Simulation summary

| Crystal | Symmetry | Case | Functional | Remark | Result |
|---|---|---|---|---|---|
| oxidation of the Ge-H bond of GeH3-H by H2O2 in aqueous HF | - | 3 additional explicit water molecules, 1 M preassociated etchant, single-step oxidation | ωB97M-V/SMD//B3LYP-D4 | this method missed its lab check; B3LYP-D4 and ωB97M-V disagree, so the saddle may be misplaced; probably too high, as this functional overestimates saddles with a long O-O bond; ωB97M-V's barriers for Ge and SiGe are far above those from measured etch rates | in vacuo electronic energy contribution to the free energy of activation at 25 °C 140.6 kJ/mol; implicit solvation contribution to the free energy barrier at 25 °C -12.7 kJ/mol; ΔZPE term of the free-energy barrier ΔG‡ at 25 °C -10.9 kJ/mol; thermal enthalpy contribution to the Gibbs free energy of activation at 25 °C 1.8 kJ/mol; activation entropy term −TΔS‡ at 25 °C 35.5 kJ/mol |
| clean Rh(111) | - | ordered monolayer of the phosphonic acid C12H27O3P (R-PO(OH)2 → RPO3* + H2, R = dodecyl), 1-molecule cell, 4.02 molecules/nm² | rev-vdW-DF2 | this kind of calculation missed its lab check; such tilts were far too large | tail-group tilt (from surface normal) 45 deg |
| V_As close to the interface of Al2O3 and As-terminated In0.5Ga0.5As(001) | - | 9.7 Å from interface 1 toward the In0.5Ga0.5As bulk, top As-terminated (001) In0.5Ga0.5As/Al2O3 boundary, bonds to 2 Ga + 2 In | HSE06 hybrid DFT | one site in one model; one charge is only metastable; this method missed its lab check; includes rebonding | vertical charge transition level above the In0.5Ga0.5As VBM (charge +2 → +1) 0.11 eV; relaxation energy after the vertical transition from charge +2 to +1 0.69 eV; 1D configuration coordinate offset ΔQ, charge states +2/+1 7.9 amu^½ Å |
| wurtzite ZnO | P63mc | Cu on Zn's site next to Sn on Zn's site, charge +2, spin 1/2, about C1 symmetry, nucleus: O with 1 Cu at 1.90 Å and 3 Zn at 1.97 to 2.00 Å, 1.9 Å from the atom with the most spin | HSE06 hybrid DFT | - | smallest-magnitude principal value of the ¹⁷O hyperfine tensor 0.03 MHz; intermediate-magnitude principal value of the ¹⁷O hyperfine tensor 0.95 MHz; ¹⁷O HFC principal value Aii (greatest in magnitude) -28.8 MHz; A_iso^core(¹⁷O) 7.65 MHz |
| ScF3(100) at its fivefold site | - | reaction Sc* + 3 F* + Hacnac(g) → Sc vacancy + ScF2(acnac)(g) + HF(g) (acnac = 4-iminopent-2-en-2-olate) at a top Sc atom (originally bonded to 5 F), 1.62 nm² cell | ωB97M-V//r2SCAN+rVV10 | r2SCAN+rVV10 missed its lab check on which materials etch; includes a rearrangement of the surface; the vacancy's form may be peculiar to r2SCAN+rVV10 | ΔE_rxn per atom removed (overall reaction) 4.80 eV |
| hafnium silicide HfSi2 | Cmcm | free-standing [001] nanowire (d = 1.3 nm), 30 atoms per unit cell, composition Hf10Si20 | PBEsol on rescaled r2SCAN geometries | not checked against measurements | energy ΔE above the bulk crystalline phase (T = 0 K) 0.624 eV per atom; excess energy per unit nominal surface area at 0 K 2.04 J/m2 |
| CoSi2 | Fm-3m | added Ag atom, having taken the site of one Co, which it pushed off | r2SCAN meta-GGA | - | defect relaxation volume (192-site supercell) 15.2 Å3; minimum interatomic distance between the defect atom and Si 2.50 Å; Q_Bader(Ag), defect atom -0.84 e |
| tantalum nitride TaN | P-6m2 | Au-on-Ta substitution (Au_Ta) | r2SCAN meta-GGA | - | net Bader charge of gold -0.10 e; μ(Au) 0 μ_B; Ω_rel 3.4 Å3; nearest Au–N separation 2.42 Å; nearest Au–Ta separation 2.82 Å |
| diamond (Fd-3m) with Bi on 1.56% of the C sites (2.8×10²¹ cm⁻³) | - | periodic array of neutral dopants, at the undoped r2SCAN lattice, no spin-orbit coupling | HSE06 on r2SCAN geometries | not checked against measurements; one dopant per cell can't show mixed charge states | number of delocalised electrons contributed per dopant 1 |
| reconstruction of the clean β-phase Si3N4 (0001) face, decorated with 9.3 hydrogen adatoms per nm² | - | cell area 1.50 nm² | r2SCAN+rVV10 | a rebuilt layer, which a real surface needn't reach | q_H from Bader charge analysis, averaged over added H with 1 N in the first coordination shell 0.39 e; mean length of the H-N bonds formed by added H with N coordination number 1 1.012 Å |
| hydroxylated rutile-phase SnO2(110) with 4.7 on-top OH and 4.7 bridging OH per square nanometre | - | C atom (in C2H5O; bonded to 2 H, O and C) of the adsorbed product of the step OH* + EtOH → OEt* + H2O, coverage 0.78 × 10¹⁴ cm⁻² | PBEsol ΔSCF on r2SCAN+rVV10 geometries | its lab check passed, but had no case like this; the product may have lower forms | C 1s binding energy (referenced to the vacuum level of the adsorbate-free surface, calibrated to one measured line) 290.89 eV |
| NaCl-type AlN with 37.5% Mg and 12.5% W substitution on the cation sublattice | - | fully relaxed, single Al24Mg18W6N48 SQS | HSE06 on r2SCAN+rVV10 geometries | the same calculation in r2SCAN+rVV10 missed its lab check | relative energy (wurtzite phase = 0) -20.2 meV per formula unit |